First-principles data

| Formula | Symmetry | Theory | Average volume per atom [Å³ per atom] |
|---|---|---|---|
| CdSiI2F4 | I-4 | r2SCAN | 28.5 |